First-principles data

| formula | case | theory | remark | saddle-point energy relative to the isolated reactants [eV] | change in transition-state energy on inhibition, inhibited minus uninhibited, most favourable site on each surface [eV] |
|---|---|---|---|---|---|
| clean (110) facet of Mo | reaction MoO2Cl2 → MoOCl2* + O* at a full inhibitor layer of hexafluoroacetylacetone (enol) (bound by Hhfac → C5HO2F6* + ½ H2; 2.6 per nm²), lateral cell area: 1.54 nm² | optB88-vdW//r²SCAN+rVV10 | not checked against measurements; other bonds change too; the inhibitors move aside, over an unknown barrier; the top may be a constrained point on the way into the layer | 0.68 | 5.30 |